Relaxed structures from a DFT study of the aqueous equilibrium [Sb(OH)6]⁻ + C3H4O4 ⇌ [Sb(C3H2O4)(OH)4]⁻ + 2 H2O; ligand, in any protonation state: malonate

They can include metastable forms and fragments. Learned potentials proposed many of the starting structures.

A dissolved species (3 C, 6 H, 8 O and 1 Sb atoms, charge -1, singlet), relaxed in B3LYP-D4 in a continuum of water:
18
pbc="F F F"
Sb -0.305 -0.36 -1.025
O 0.565 -1.185 0.681
C 0.878 -0.585 1.803
O 1.311 -1.226 2.756
C 0.742 0.926 1.888
C -0.546 1.545 1.372
O -1.032 1.138 0.226
O -1.102 2.437 2.006
H 1.557 1.347 1.271
H 0.902 1.243 2.923
O 1.318 0.738 -1.379
O -1.096 0.564 -2.591
O -2.012 -1.26 -0.518
O 0.393 -1.994 -1.926
H 2.093 0.335 -0.952
H -2.03 0.31 -2.682
H -2.057 -2.122 -0.966
H 0.42 -1.851 -2.888

A dissolved species (3 C, 8 H, 9 O and 1 Sb atoms, charge -1, singlet), relaxed in B3LYP-D4 in a continuum of water:
21
pbc="F F F"
Sb 1.152 -1.563 0.246
O 0.343 0.441 0.224
C -0.723 0.881 -0.337
O -1.492 0.196 -1.041
C -0.995 2.353 -0.083
C -2.273 2.954 -0.643
O -3.05 2.183 -1.385
O -2.572 4.117 -0.421
H -0.978 2.534 1.003
H -0.149 2.931 -0.492
O -0.188 -2.23 -1.061
O 1.832 -3.437 0.356
O -0.099 -1.743 1.811
O 2.568 -0.784 1.433
O 2.295 -1.013 -1.303
H -2.633 1.266 -1.43
H -0.826 -1.501 -1.221
H 2.606 -3.473 0.942
H -0.205 -2.686 2.022
H 2.283 -0.846 2.36
H 3.104 -0.58 -0.983

A dissolved species (3 C, 8 H, 9 O and 1 Sb atoms, charge -1, singlet), relaxed in B3LYP-D4 in a continuum of water:
21
pbc="F F F"
Sb 1.422 0.101 -0.958
O -0.546 0.605 -0.457
C -0.966 1.185 0.644
O -0.286 1.965 1.313
C -2.341 0.745 1.066
C -2.324 -0.643 1.748
O -3.398 -1.022 2.26
O -1.246 -1.319 1.76
H -3.002 0.669 0.19
H -2.772 1.47 1.769
O 0.616 -1.25 -2.171
O 3.211 -0.714 -1.157
O 1.551 1.507 -2.35
O 2.195 1.298 0.396
O 1.056 -1.316 0.689
H -0.352 -1.255 -2.077
H 3.196 -1.435 -1.809
H 1.241 1.164 -3.205
H 1.446 1.752 0.849
H 0.1 -1.27 1.089
H 1.201 -2.237 0.411

A dissolved species (3 C, 6 H, 8 O and 1 Sb atoms, charge -1, singlet), relaxed in B3LYP-D4 in a continuum of water:
18
pbc="F F F"
Sb 0.237 0.313 1.056
O 0.833 1.02 -0.811
C 0.555 0.529 -1.992
O 0.932 1.098 -3.012
C -0.203 -0.785 -2.082
C -1.424 -0.956 -1.195
O -1.337 -0.626 0.071
O -2.459 -1.435 -1.646
H 0.511 -1.576 -1.787
H -0.491 -0.96 -3.124
O 1.403 -1.281 0.805
O 1.783 1.371 1.714
O -1.036 1.85 1.139
O -0.389 -0.437 2.788
H 0.866 -2.082 0.684
H 1.899 1.22 2.668
H -0.595 2.605 1.564
H -1.085 0.131 3.159

A dissolved species with 12 outer waters (3 C, 30 H, 20 O and 1 Sb atoms, charge -1, singlet), relaxed in B3LYP-D4 in a continuum of water:
54
pbc="F F F"
Sb 0.176 0.037 -0.843
O 0.485 -1.031 0.921
C 0.85 -0.585 2.082
O 0.981 -1.369 3.031
C 1.17 0.884 2.262
C 0.268 1.9 1.586
O -0.148 1.69 0.369
O -0.029 2.938 2.177
H 2.177 1.029 1.83
H 1.229 1.114 3.33
O 2.088 0.547 -0.931
O -0.157 1.226 -2.398
O -1.774 -0.296 -0.53
O 0.405 -1.715 -1.756
H 2.668 -0.11 -0.453
H -0.841 0.836 -2.968
H -2.008 -1.228 -0.76
H 0.779 -1.605 -2.677
O -1.952 4.412 0.761
H -1.23 3.949 1.241
H -1.86 4.11 -0.173
O 3.123 0.609 -3.439
H 2.911 1.464 -3.841
H 2.747 0.655 -2.522
O 1.007 -3.992 2.054
H 1.586 -4.515 2.627
H 0.979 -3.097 2.466
O 3.669 -1.262 0.312
H 3.205 -2.103 0.054
H 4.542 -1.313 -0.105
O 2.17 -3.411 -0.419
H 1.742 -3.658 0.434
H 1.503 -2.86 -0.889
O -1.905 3.422 -1.858
H -1.16 2.8 -2
H -2.663 2.811 -1.723
O -3.748 1.434 -1.205
H -4.387 1.011 -1.798
H -3.049 0.756 -1.023
O -1.972 -2.976 -1.287
H -1.077 -2.717 -1.61
H -2.495 -3.133 -2.088
O -3.971 2.563 1.348
H -4.059 2.171 0.453
H -3.297 3.272 1.218
O 1.495 -1.441 -4.201
H 2.09 -0.665 -4.038
H 0.842 -1.129 -4.846
O -2.539 0.241 2.142
H -2.221 -0.006 1.248
H -3.036 1.073 1.98
O 1.69 -0.556 5.606
H 1.435 -0.838 4.699
H 1.567 -1.347 6.151

A dissolved species with 12 outer waters (3 C, 32 H, 21 O and 1 Sb atoms, charge -1, singlet), relaxed in B3LYP-D4 in a continuum of water:
57
pbc="F F F"
Sb -0.706 -0.316 0.312
O -1.312 1.736 0.459
C -2.479 2.234 0.253
O -3.468 1.587 -0.141
C -2.57 3.723 0.528
C -3.919 4.396 0.352
O -4.939 3.66 -0.038
O -4.059 5.593 0.567
H -2.228 3.912 1.558
H -1.845 4.242 -0.12
O -2.281 -0.836 -0.797
O -0.152 -2.247 0.279
O -1.791 -0.516 2.001
O 0.894 0.276 1.391
O 0.239 0.185 -1.355
H -4.614 2.713 -0.164
H -2.948 -0.122 -0.714
H 0.776 -2.335 0.59
H -2.049 -1.46 2.097
H 0.677 0.263 2.355
H 1.042 0.766 -1.249
O -2.077 -3.368 1.905
H -1.306 -3.17 1.323
H -1.698 -3.801 2.685
O 1.135 -1.71 -3.07
H 0.636 -2.519 -2.831
H 0.753 -1.017 -2.474
O 4.626 0.136 -1.826
H 4.25 -0.777 -1.749
H 5.292 0.191 -1.124
O 3.349 -2.304 -1.584
H 3.069 -2.144 -0.653
H 2.562 -2.055 -2.135
O -0.121 0.248 3.993
H -0.861 -0.089 3.428
H 0.16 -0.512 4.524
O 2.484 -4.958 -1.755
H 2.703 -5.424 -0.934
H 2.904 -4.069 -1.664
O 2.549 -1.866 1.018
H 2.142 -0.996 1.251
H 3.014 -2.174 1.81
O 2.086 2.711 1.158
H 2.858 2.682 1.743
H 1.628 1.844 1.293
O -0.134 -3.973 -1.868
H 0.743 -4.418 -1.813
H -0.173 -3.39 -1.073
O 2.419 1.779 -1.425
H 3.226 1.219 -1.509
H 2.461 2.187 -0.532
O -1.839 7.151 1.303
H -2.626 6.619 1.051
H -2.169 8.059 1.373
O -2.356 -2.524 -2.984
H -1.615 -3.128 -2.788
H -2.339 -1.893 -2.228
